DFT results

## β-Si3N4(10-10) with 4.5 NH2 and 4.5 NH per nm², after replacing 1.5 NH2 per nm² by Br, reaction NH2(surface) + 1/2 Br2(g) → Br(surface) + 1/2 N2(g) + H2(g), 1.32 nm² cell
r2SCAN+rVV10 results
remark: not checked against measurements
mean reaction energy (from zero up to this coverage): 0.30 eV

## hydroxylated MgO(111) surface (13.1 bridging OH per nm²) after substitution of 9.8 OH per nm² with F, reaction OH(surface) + HF(g) → F(surface) + H2O(g), 0.92 nm² slab cell
RPA@PBEsol//r2SCAN+rVV10 results
remark: not checked against measurements
mean reaction energy (from zero up to this coverage): -0.76 eV

## initially clean Ag(111) after adsorption of 6.9 S atoms per nm², reaction H2S(g) → S(surface) + H2(g), 0.86 nm² slab cell
rev-vdW-DF2//r2SCAN+rVV10 results
remark: r2SCAN+rVV10 missed its lab check; a rebuilt layer, which a real surface needn't reach
mean reaction energy (from zero up to this coverage): -0.40 eV

## Si(111):OH (1 ML OH on the top Si atoms) after substitution of 0.9 OH nm⁻² by F, reaction OH(surface) + 1/2 F2(g) → F(surface) + 1/2 O2(g) + 1/2 H2(g), 1.15 nm² slab cell
HSE06//r2SCAN+rVV10 results
remark: r2SCAN+rVV10 missed its lab check on metals
mean reaction energy (from zero up to this coverage): -0.63 eV

## Br-covered buckled-dimer Si0.5Ge0.5(100)-p(2×2) (9.8 Br per nm², starting from the bare surface), reaction 1/2 Br2(g) → Br(surface), 1.23 nm² slab cell
(RPA+rSE)@PBEsol//r2SCAN+rVV10 results
remark: r2SCAN+rVV10 missed its lab check on metals; a rebuilt layer, which a real surface needn't reach; one random arrangement of the alloy
mean reaction energy (from zero up to this coverage): -1.75 eV

## initially clean Au(111) after adsorption of 13.7 Cl atoms per nm², reaction Cl(g) → Cl(surface), 0.87 nm² slab cell
rev-vdW-DF2//r2SCAN+rVV10 results
remark: r2SCAN+rVV10 missed its lab check; a rebuilt layer, which a real surface needn't reach
mean reaction energy (from zero up to this coverage): -2.15 eV

## aminated m-HfO2(001) (initially 3.8 μ-NH2 nm⁻² and 3.8 μ-OH nm⁻²) at an adsorbed HF coverage of 3.8 nm⁻², reaction HF(g) → HF(surface, split or whole), 1.05 nm² slab cell
rev-vdW-DF2//r2SCAN+rVV10 results
remark: not checked against measurements; a rebuilt layer, which a real surface needn't reach; the starting surface has a lower form
mean reaction energy (from zero up to this coverage): -2.12 eV
mean reaction energy (from 1.9 per nm² up to this coverage): -1.97 eV

## HF-adsorbed fluorinated w-ZnO(10-10) (rearranged, with surface F, 6.0 HF/nm²), reaction HF(g) → HF(surface, split or whole), 1.34 nm² slab cell
RPBE//r2SCAN+rVV10 results
remark: not checked against measurements; a rebuilt layer, which a real surface needn't reach
mean reaction energy (from zero up to this coverage): -0.33 eV
mean reaction energy (from 4.5 per nm² up to this coverage): -0.76 eV

## initially clean InP(110) after adsorption of 8.2 Br atoms per nm², reaction HBr(g) → Br(surface) + 1/2 H2(g), 1.47 nm² slab cell
rev-vdW-DF2//r2SCAN+rVV10 results
remark: r2SCAN+rVV10 missed its lab check on metals; a rebuilt layer, which a real surface needn't reach
mean reaction energy (from zero up to this coverage): -0.98 eV

## initially clean Rh(100) after adsorption of 13.9 Br atoms per nm², reaction 1/2 Br2(g) → Br(surface), 1.15 nm² slab cell
RPBE//r2SCAN+rVV10 results
remark: r2SCAN+rVV10 missed its lab check; a rebuilt layer, which a real surface needn't reach; its electronic state is in doubt
mean reaction energy (from zero up to this coverage): -0.83 eV
mean reaction energy (from 10.5 per nm² up to this coverage): -0.25 eV

## initially clean GaN(10-10) after adsorption of 2.0 H atoms per nm², reaction 1/2 H2(g) → H(surface), 0.99 nm² slab cell
RPA@PBEsol//r2SCAN+rVV10 results
remark: not checked against measurements
mean reaction energy (from zero up to this coverage): -0.87 eV

## initially bare α-Al2O3(1-102), after replacing 12.3 O per nm² by S, reaction O(surface) + H2S(g) → S(surface) + H2O(g), 1.22 nm² cell
r2SCAN+rVV10 results
remark: not checked against measurements; a rebuilt layer, which a real surface needn't reach
mean reaction energy (from zero up to this coverage): 0.84 eV
mean reaction energy (from 8.2 per nm² up to this coverage): 0.94 eV

## initially bare ZrN(100), after adsorbing 9.5 S per nm², reaction 1/2 S2(g) → S(surface), 0.84 nm² cell
rev-vdW-DF2//r2SCAN+rVV10 results
remark: not checked against measurements; a rebuilt layer, which a real surface needn't reach; the slab may be too thin
mean reaction energy (from zero up to this coverage): -2.06 eV
mean reaction energy (from 7.2 per nm² up to this coverage): -1.56 eV

## rearranged bare-surface C54-TiSi2(001) with 3.8 I atoms per nm² adsorbed, reaction 1/2 I2(g) → I(surface), 1.57 nm² slab cell
r2SCAN+rVV10 results
remark: not checked against measurements; a rebuilt layer, which a real surface needn't reach; r2SCAN+rVV10's magnetism here may be an artefact
mean reaction energy (from zero up to this coverage): -2.05 eV
mean reaction energy (from 0.6 per nm² up to this coverage): -2.04 eV

## initially clean Ru(10-10) after adsorption of 17.4 H atoms per nm², reaction H(g) → H(surface), 0.92 nm² slab cell
rev-vdW-DF2//r2SCAN+rVV10 results
remark: r2SCAN+rVV10 missed its lab check; r2SCAN+rVV10's magnetism here may be an artefact
mean reaction energy (from zero up to this coverage): -2.92 eV

## initially bare rutile SnO2(110), after replacing 1.6 O per nm² by S, reaction O(surface) + H2S(g) → S(surface) + H2O(g), 1.29 nm² slab cell
(RPA+rSE)@PBEsol//r2SCAN+rVV10 results
remark: not checked against measurements; sensitive to the slab's thickness
mean reaction energy (from zero up to this coverage): -0.39 eV

## diamond(111), with one H on each top C atom, after replacing 13.7 H per nm² by F, reaction H(surface) + HF(g) → F(surface) + H2(g), 0.88 nm² slab cell
r2SCAN+rVV10 results
remark: this method missed its lab check on metals
mean reaction energy (from zero up to this coverage): 0.95 eV
mean reaction energy (from 9.1 per nm² up to this coverage): 1.28 eV

## initially clean GaAs(110) after adsorption of 13.3 Cl atoms per nm², reaction 1/2 Cl2(g) → Cl(surface), 1.35 nm² slab cell
RPBE//r2SCAN+rVV10 results
remark: r2SCAN+rVV10 missed its lab check on metals; a rebuilt layer, which a real surface needn't reach
mean reaction energy (from zero up to this coverage): -1.26 eV
mean reaction energy (from 11.8 per nm² up to this coverage): -1.08 eV

## fluorinated hexagonal La2O3(0001) with F in a reconstructed form, after substituting 2 F for each of 2.5 O per nm², reaction O(surface) + 2 HF(g) → 2 F(surface) + H2O(g), 1.20 nm² slab cell
HSE06//r2SCAN+rVV10 results
remark: not checked against measurements; a rebuilt layer, which a real surface needn't reach
mean reaction energy (from zero up to this coverage): -2.03 eV
mean reaction energy (from 1.7 per nm² up to this coverage): -2.34 eV

## initially bare Mo(211), after adsorbing 2.1 Br per nm², reaction 1/2 Br2(g) → Br(surface), 0.97 nm² cell
r2SCAN+rVV10 results
remark: this method missed its lab check; its electronic state is in doubt; r2SCAN+rVV10's magnetism here may be an artefact
mean reaction energy (from zero up to this coverage): -3.32 eV
mean reaction energy (from 1.0 per nm² up to this coverage): -3.38 eV

## H-passivated Ge(110), one H per top Ge, with 4.4 nm⁻² O added by adsorption, reaction O(g) → O(surface), 1.36 nm² slab cell
r2SCAN+rVV10 results
remark: this method missed its lab check on metals
mean reaction energy (from zero up to this coverage): -5.60 eV

## initially bare tetragonal SrTiO3(001), SrO-ended, after replacing 7.4 O per nm² by S, reaction O(surface) + H2S(g) → S(surface) + H2O(g), 1.21 nm² cell
RPA@PBEsol//r2SCAN+rVV10 results
remark: not checked against measurements; a rebuilt layer, which a real surface needn't reach
mean reaction energy (from zero up to this coverage): -0.27 eV

## clean CoSi2(111) (Si-Co-Si trilayer at the surface) after uptake of 16.4 N/nm², reaction 1/2 N2(g) → N(surface), 1.10 nm² slab cell
RPBE//r2SCAN+rVV10 results
remark: not checked against measurements; a rebuilt layer, which a real surface needn't reach; r2SCAN+rVV10's magnetism here may be an artefact
mean reaction energy (from zero up to this coverage): -0.75 eV
mean reaction energy (from 12.8 per nm² up to this coverage): -0.64 eV

## initially bare Pd(111), after adsorbing 7.6 Cl per nm², reaction 1/2 Cl2(g) → Cl(surface), 0.79 nm² cell
r2SCAN+rVV10 results
remark: this method missed its lab check; its electronic state is in doubt; r2SCAN+rVV10's magnetism here may be an artefact
mean reaction energy (from zero up to this coverage): -1.70 eV
mean reaction energy (from 5.1 per nm² up to this coverage): -0.98 eV

## Ir(111), with a quarter layer of O in fcc hollows (2×2), after adsorbing 7.9 F per nm², reaction HF(g) → F(surface) + 1/2 H2(g), 1.02 nm² cell
RPBE//r2SCAN+rVV10 results
remark: r2SCAN+rVV10 missed its lab check; a rebuilt layer, which a real surface needn't reach
mean reaction energy (from zero up to this coverage): 0.78 eV

## initially bare 4H-SiC(11-20) after adsorption of 0.9 O per nm², reaction H2O(g) → O(surface) + H2(g), 1.07 nm² slab cell
r2SCAN+rVV10 results
remark: this method missed its lab check on metals; a rebuilt layer, which a real surface needn't reach; this coverage is unstable against its neighbours, or a lower structure was missed
mean reaction energy (from zero up to this coverage): -0.39 eV

## (110) face of W carrying half a monolayer of O adatoms in threefold hollows with 2×1 periodicity, following adsorptive uptake of 3.5 F per nm², reaction 1/2 F2(g) → F(surface), 1.13 nm² slab cell
r2SCAN+rVV10 results
remark: this method missed its lab check
mean reaction energy (from zero up to this coverage): -4.08 eV

## initially clean Nb(110) after adsorption of 19.6 F atoms per nm², reaction F(g) → F(surface), 0.92 nm² slab cell
rev-vdW-DF2//r2SCAN+rVV10 results
remark: r2SCAN+rVV10 missed its lab check; a rebuilt layer, which a real surface needn't reach
mean reaction energy (from zero up to this coverage): -5.51 eV

## hydroxylated monoclinic ZrO2(001), with 7.5 bridging OH per nm², after replacing 1.9 OH per nm² by Cl, reaction OH(surface) + HCl(g) → Cl(surface) + H2O(g), 1.07 nm² slab cell
rev-vdW-DF2//r2SCAN+rVV10 results
remark: not checked against measurements
mean reaction energy (from zero up to this coverage): 0.01 eV
mean reaction energy (from 0.9 per nm² up to this coverage): 0.01 eV

## initially clean In0.5Ga0.5As(110) after adsorption of 8.2 Cl atoms per nm², reaction 1/2 Cl2(g) → Cl(surface), 1.46 nm² slab cell
RPBE//r2SCAN+rVV10 results
remark: r2SCAN+rVV10 missed its lab check on metals; a rebuilt layer, which a real surface needn't reach; the alloy is an ordered stand-in
mean reaction energy (from zero up to this coverage): -1.36 eV
mean reaction energy (from 5.5 per nm² up to this coverage): -1.06 eV

## NH2/H-terminated AlN(10-10) (NH2 on every top Al, H on every top N) with 4.3 NH2 nm⁻² exchanged for Br, reaction NH2(surface) + 1/2 Br2(g) → Br(surface) + 1/2 N2(g) + H2(g), 0.93 nm² slab cell
RPBE//r2SCAN+rVV10 results
remark: not checked against measurements
mean reaction energy (from zero up to this coverage): -0.45 eV

## anatase TiO2(001) with 10.9 HCl per nm² adsorbed on the clean surface, reaction HCl(g) → HCl(surface, split or whole), 1.28 nm² slab cell
rev-vdW-DF2//r2SCAN+rVV10 results
remark: not checked against measurements; a rebuilt layer, which a real surface needn't reach; the starting surface has a lower form
mean reaction energy (from zero up to this coverage): -0.87 eV
mean reaction energy (from 7.0 per nm² up to this coverage): -0.43 eV